First-principles data

## HCOOH(a) → HCO(a) + OH(a) on Mo(110) precovered with 10.7 × 10¹⁴ CO/cm², slab cell with a surface area of 1.12 nm²
harmonic transition-state theory on r²SCAN+rVV10//rev-vdW-DF2 results
remark: the same calculation in rev-vdW-DF2 missed its lab check on clean surfaces' barriers; the barrier may be too high, as the path starts above the reactants' lowest state; any barrier to entering the layer is left out
common logarithm of the reaction probability per surface collision from the gas phase at 300 °C, layer blocking not included: -2.9